Calculated properties

## LiYBr (space group R-3m)
r2SCAN+D4 results
average volume per atom: 26.7 Å^3/atom

## BeP2Zn2 (space group P42/nmc, No. 137)
r2SCAN+rVV10 results
average volume per atom: 16.0 Å^3/atom

## Ba4MnCrO4(CO3)2 (space group C2)
r2SCAN+U+rVV10 results
average volume per atom: 14.5 Å^3/atom

## Bi6Cr2O15 (space group Ccc2, No. 37)
r2SCAN+rVV10 results
average volume per atom: 15.4 Å^3/atom

## CoNaO6Y2 (space group P21/c, No. 14)
DFT (PBE) results
average volume per atom: 11.7 Å^3/atom

## CsCuTe (space group P63/mmc, No. 194)
hybrid DFT (HSE06) results
average volume per atom: 34.2 Å^3/atom

## NiF4 (space group C2/m)
DFT (r2SCAN) results
average volume per atom: 11.7 Å^3/atom

## Bi2CuGeO6 (space group C2/c, No. 15)
DFT (r2SCAN) results
average volume per atom: 15.3 Å^3/atom